DFT results

Calculations on O vacancy in NaBS2O8 (P2/c) (site 4g at 0.33 0.34 0.81) with r2SCAN with HSE06 band edges (remark: further charges may be stable) yield an emission FWHM at 300 K for electron capture in charge state +2 of 1.21 eV.
Calculations on O vacancy in Ca2ZrTiSi2O10 (P-1) (site 2i at 0.27 0.39 0.11) with DFT-HSE06 (remark: further charges may be stable) yield a charge-state transition level (2+/1+) referenced to the VBM of 3.99 eV, a charge-state transition level (2+/1+) under the CBM of 1.02 eV, a charge-state transition level (1+/0) referenced to the VBM of 4.08 eV and a charge-state transition level (1+/0) under the CBM of 0.94 eV.
With r2SCAN+rVV10 with HSE06 band edges, we obtain for W-site Ni in 2H-tungsten diselenide (P6₃/mmc) (at the defect's most favorable μ limit) (remark: further charges may be stable) a formation energy (charge +2, Fermi level at VBM) of 3.22 eV, a formation energy (charge +1, Fermi level at VBM) of 2.49 eV, a formation energy (charge 0, Fermi level at VBM) of 2.68 eV, a formation energy (charge -1, Fermi level at VBM) of 3.33 eV, a formation energy (charge -2, Fermi level at VBM) of 4.61 eV and a formation energy (charge -3, Fermi level at VBM) of 6.36 eV.
Calculations on B2 GdCu (100) (top layer half a plane of Cu, then Gd) with DFT-r2SCAN yield a work function of 3.9 eV.
Calculations on a random substitutional alloy of Ca₀.₂₄₆Sr₀.₇₅₄O (Fm3̄m) with DFT-HSE06 yield a computed VBM–CBM gap of 4.9 eV.
Calculations on the (100) surface of VWO4 (Cmmm) (ending in O over VWO2) with DFT-r2SCAN yield an O surface-atom displacement along the outward normal, referenced to the slab center of -0.02 Å.
With r2SCAN with HSE06 band edges, we obtain for Y-site vanadium in tetragonal YBi(PO₄)₂ (I4̄m2) (remark: further charges may be stable) a number of unpaired electrons per defect of charge +2 of 0.00, a number of unpaired electrons per defect of charge +1 of 1, a number of unpaired electrons per defect of charge 0 of 2, a number of unpaired electrons per defect of charge -1 of 3 and a number of unpaired electrons per defect of charge -4 of 2.
With DFT-r2SCAN, we obtain for WC-type molybdenum phosphide (0001) (top layer half a plane of P, then Mo) a work function of 5.4 eV.